Computed values

[DFT (r2SCAN)] CaCd₂ (space group Imma): solar absorptance αs (flat surface) = 31 %, LSPR quality factor −ε′/ε″ (λ = 350 nm) = 0.42, reflectance at 350 nm = 45 %, visible light transmittance of a film 10 nm thick = 32 %, 350 nm reflectivity contrast between light polarizations = 19 points, second-largest principal plasma energy ħω_p as a fraction of the largest = 0.99
[DFT (r2SCAN)] CaPd₂P₂ (space group I4/mmm): solar absorptance αs (flat surface) = 51 %, LSPR quality factor −ε′/ε″ (λ = 800 nm) = 0.08, reflectance at 800 nm = 44 %, visible light transmittance of a film 10 nm thick = 36 %, 800 nm reflectivity contrast between light polarizations = 21 points, second-largest principal plasma energy ħω_p as a fraction of the largest = 0.73
[r2SCAN+rVV10] ScNiSi (space group Pnma): solar absorptance αs (flat surface) = 49 %, LSPR quality factor −ε′/ε″ (λ = 633 nm) = 0.00, reflectance at 633 nm = 51 %
[DFT (r2SCAN)] full-Heusler LiPd₂Si: solar absorptance αs (flat surface) = 26 %, LSPR quality factor −ε′/ε″ (λ = 633 nm) = 1.77, reflectance at 633 nm = 73 %, visible light transmittance of a film 10 nm thick = 58 %, 633 nm reflectivity contrast between light polarizations = 0 points, average interband ε2 from 800 to 2500 nm = 7.1
[DFT (r2SCAN)] Na₅Li₂Hg (space group P4/nmm): solar absorptance αs (flat surface) = 9 %, LSPR quality factor −ε′/ε″ (λ = 555 nm) = 5.25, reflectance at 555 nm = 89 %, visible light transmittance of a film 10 nm thick = 68 %, 555 nm reflectivity contrast between light polarizations = 6 points, second-largest principal plasma energy ħω_p as a fraction of the largest = 1
[DFT (r2SCAN)] YNiGa (space group Pnma): solar absorptance αs (flat surface) = 41 %, LSPR quality factor −ε′/ε″ (λ = 633 nm) = 0.18, reflectance at 633 nm = 57 %, visible light transmittance of a film 10 nm thick = 30 %, 633 nm reflectivity contrast between light polarizations = 3 points, CIELAB a* − b* = -3
[DFT (r2SCAN)] CaThNi8B2 (space group P6/mmm): solar absorptance αs (flat surface) = 39 %, LSPR quality factor −ε′/ε″ (λ = 250 nm) = 0.27, reflectance at 250 nm = 47 %, visible light transmittance of a film 10 nm thick = 21 %
[DFT (r2SCAN)] Ti₂Al₆SiC (space group R-3m): solar absorptance αs (flat surface) = 19 %, LSPR quality factor −ε′/ε″ (λ = 532 nm) = 1.15, reflectance at 532 nm = 82 %, visible light transmittance of a film 10 nm thick = 9 %, 532 nm reflectivity contrast between light polarizations = 7 points
[DFT (r2SCAN)] CaNiGa₂ (space group Cmcm): solar absorptance αs (flat surface) = 33 %, LSPR quality factor −ε′/ε″ (λ = 633 nm) = 0.71, reflectance at 633 nm = 66 %, visible light transmittance of a film 10 nm thick = 30 %, 633 nm reflectivity contrast between light polarizations = 14 points, average interband ε2 from 800 to 2500 nm = 36.1
[DFT (r2SCAN)] Sc₂GeSi₂ (space group Pmmn): solar absorptance αs (flat surface) = 42 %, LSPR quality factor −ε′/ε″ (λ = 633 nm) = 0.00, reflectance at 633 nm = 51 %, visible light transmittance of a film 10 nm thick = 24 %, 633 nm reflectivity contrast between light polarizations = 11 points, average interband ε2 from 800 to 2500 nm = 36.5
[DFT (r2SCAN)] Zr₆NiTe₂ (space group P-62m): solar absorptance αs (flat surface) = 44 %, LSPR quality factor −ε′/ε″ (λ = 350 nm) = 0.02, reflectance at 350 nm = 47 %, visible light transmittance of a film 10 nm thick = 23 %, 350 nm reflectivity contrast between light polarizations = 1 points, second-largest principal plasma energy ħω_p as a fraction of the largest = 0.22
[r2SCAN+rVV10] K3F2 (space group P-3m1): solar absorptance αs (flat surface) = 48 %, LSPR quality factor −ε′/ε″ (λ = 633 nm) = 0.00, reflectance at 633 nm = 63 %
[DFT (r2SCAN)] Sr2Pt (space group Pnma): solar absorptance αs (flat surface) = 45 %, LSPR quality factor −ε′/ε″ (λ = 633 nm) = 0.68, reflectance at 633 nm = 61 %, visible light transmittance of a film 10 nm thick = 49 %, 633 nm reflectivity contrast between light polarizations = 3 points, average interband ε2 from 800 to 2500 nm = 31.6
[r2SCAN+rVV10] SrAu₄Zn (space group P-6m2): solar absorptance αs (flat surface) = 26 %, LSPR quality factor −ε′/ε″ (λ = 633 nm) = 1.97, reflectance at 633 nm = 78 %, visible light transmittance of a film 10 nm thick = 54 %, 633 nm reflectivity contrast between light polarizations = 22 points
[r2SCAN+rVV10] Li₂MgBi₂ (space group P-3m1): solar absorptance αs (flat surface) = 39 %
[DFT (r2SCAN)] CaCu₂P₂ (space group I4/mmm): solar absorptance αs (flat surface) = 58 %, LSPR quality factor −ε′/ε″ (λ = 633 nm) = 0.00, reflectance at 633 nm = 44 %, daylight transmission through a film of thickness 10 nm = 32 %
[DFT (r2SCAN)] Pd₆Tl₂B (space group Fm-3m): solar absorptance αs (flat surface) = 37 %, LSPR quality factor −ε′/ε″ (λ = 633 nm) = 0.69, reflectance at 633 nm = 69 %, visible light transmittance of a film 10 nm thick = 28 %
[DFT (r2SCAN)] CsCl-type MgPd: solar absorptance αs (flat surface) = 24 %, LSPR quality factor −ε′/ε″ (λ = 532 nm) = 0.86, reflectance at 532 nm = 61 %, visible light transmittance of a film 10 nm thick = 43 %
[DFT (r2SCAN)] CaAuZn (space group Pnma): solar absorptance αs (flat surface) = 32 %, LSPR quality factor −ε′/ε″ (λ = 250 nm) = 0.00, reflectance at 250 nm = 31 %, visible light transmittance of a film 10 nm thick = 27 %, 250 nm reflectivity contrast between light polarizations = 3 points
[DFT (r2SCAN)] Na₃MgPd₂Cd₄ (space group P4/mbm): solar absorptance αs (flat surface) = 23 %, LSPR quality factor −ε′/ε″ (λ = 633 nm) = 1.84, reflectance at 633 nm = 80 %, visible light transmittance of a film 10 nm thick = 40 %, 633 nm reflectivity contrast between light polarizations = 2 points, second-largest principal plasma energy ħω_p as a fraction of the largest = 0.86
[DFT (r2SCAN)] 1T-NbSe2 (space group P-3m1): solar absorptance αs (flat surface) = 57 %, visible light transmittance of a film 200 nm thick = 1 %, reflectance at 633 nm = 41 %, LSPR quality factor −ε′/ε″ (λ = 633 nm) = 0.00, 633 nm reflectivity contrast between light polarizations = 25 points
[DFT (r2SCAN)] Y₂TiAl₃ (space group R-3m): solar absorptance αs (flat surface) = 43 %, LSPR quality factor −ε′/ε″ (λ = 555 nm) = 0.05, reflectance at 555 nm = 53 %, visible light transmittance of a film 10 nm thick = 25 %, 555 nm reflectivity contrast between light polarizations = 2 points, second-largest principal plasma energy ħω_p as a fraction of the largest = 1
[DFT (r2SCAN)] LuPdGa₂ (space group Cmcm): solar absorptance αs (flat surface) = 42 %, LSPR quality factor −ε′/ε″ (λ = 633 nm) = 0.15, reflectance at 633 nm = 55 %, visible light transmittance of a film 10 nm thick = 25 %, 633 nm reflectivity contrast between light polarizations = 19 points, average interband ε2 from 800 to 2500 nm = 28.1
[DFT (r2SCAN)] Li₂MgGe₃ (space group I4₁/amd): solar absorptance αs (flat surface) = 31 %, LSPR quality factor −ε′/ε″ (λ = 250 nm) = 0.96, reflectance at 250 nm = 64 %, visible light transmittance of a film 10 nm thick = 18 %, 250 nm reflectivity contrast between light polarizations = 14 points, second-largest principal plasma energy ħω_p as a fraction of the largest = 0.87